Q: What does r2SCAN+rVV10 give for an orthorhombic GeSe(100)/orthorhombic Sn2S3(001) stack?
A: The ideal work of separation (W_sep) is 0.309 J/m², the d_min (film–substrate) is 3.10 angstrom and the interface dipole is 0.00822 eV.

Task: estimate the r2SCAN+rVV10 result for a hexagonal Cd(0001)/rhombohedral GeTe(11-20) stack (remark: this method failed a lab check: work of separation).
Answer: ideal work of separation (W_sep) 0.606 J/m²

Task: estimate the r2SCAN+rVV10 result for a TiSi2(001) (Fddd)/cubic LaZn(111) stack.
Answer: ideal work of separation (W_sep) 2.26 J/m², d_min (film–substrate) 2.41 angstrom and work function difference (TiSi2 minus LaZn) 0.499 eV

Q: What does r2SCAN+rVV10 give for a pyrite-type PdAs2(100)/rhombohedral NaLuS2(10-14) stack (remark: this method failed a lab check: work of separation)?
A: The ideal work of separation (W_sep) is 0.542 J/m².

Q: What does r2SCAN give for Fe3Pd4 (C2/m, monoclinic)?
A: The ρ is 10.09 g/cm³, the energy relative to competing phases is 35 meV/atom, the atomization energy per atom is 4.45 eV atom⁻¹ and the N(E_F) is 0.53 per eV per atom.

Task: estimate the r2SCAN+rVV10 result for a hexagonal LaZn5(10-10)/cubic NiAl(110) stack.
Answer: ideal work of separation (W_sep) 2.33 J/m², d_min (film–substrate) 2.37 angstrom and work function difference (LaZn5 minus NiAl) -0.686 eV

Q: What does r2SCAN+rVV10 give for a rhombohedral Cs2O(0001)/B1 MgO(100) stack?
A: The ideal work of separation (W_sep) is 0.251 J/m², the d_min (film–substrate) is 3.67 angstrom and the interface dipole is -0.184 eV.

Q: What does r2SCAN+rVV10 give for a cubic BaS(100)/rhombohedral BaTiF6(10-10) stack?
A: The ideal work of separation (W_sep) is 0.259 J/m², the d_min (film–substrate) is 2.75 angstrom and the interface dipole is -0.207 eV.

Q: What does r2SCAN+rVV10 give for a D0a Cu3Al(100)/rhombohedral Sb(0001) stack?
A: The ideal work of separation (W_sep) is 1.02 J/m², the d_min (film–substrate) is 2.68 angstrom and the work function difference (Cu3Al minus Sb) is 0.720 eV.

Q: What does r2SCAN+rVV10 with HSE06 band edges give for orthorhombic YF3(101) grown on rhombohedral KHoS2(0001) (remark: 4f levels left out)?
A: The ΔE_v (YF3 relative to KHoS2) is -4.90 eV and the ΔE_c (YF3 relative to KHoS2) is 2.23 eV.

Q: What does r2SCAN+rVV10 with HSE06 band edges give for P21/m HfTe3(10-1) on R-3m SrCN2(01-12) (remark: this method failed a lab check: a barrier's change between two metals on one substrate)?
A: The n-type SBH is 2.84 eV and the p-type SBH is 1.57 eV.

Q: What does r2SCAN+rVV10 with HSE06 band edges give for Ta2O5(100) covered by Sb(0001)?
A: The n-type SBH is 0.494 eV.

Q: What does r2SCAN+rVV10 with HSE06 band edges give for cubic Laves phase NdPt2(111) on a trigonal GeO2(10-10) substrate (remark: this method failed a lab check: a barrier's change between two metals on one substrate; 4f levels left out)?
A: The n-type SBH is 0.320 eV and the p-type SBH is 5.11 eV.

Q: What does r2SCAN+rVV10 with HSE06 band edges give for α-Ta(110) on a rhombohedral RbDyO2(10-14) substrate, coincidence cell 3 (remark: this method failed a lab check: a barrier's change between two metals on one substrate; 4f levels left out)?
A: The n-type SBH is 0.880 eV and the p-type SBH is 4.16 eV.

Q: What does r2SCAN+rVV10 give for a cubic KBr(110)/cubic Ge(110) stack, coincidence cell 2?
A: The ideal work of separation (W_sep) is 0.268 J/m², the d_min (film–substrate) is 2.67 angstrom and the interface dipole is -1.96 eV.

Task: estimate the r2SCAN result for Ag in contact with AlAs(110).
Answer: areal energy density of the interface 1.00 J/m²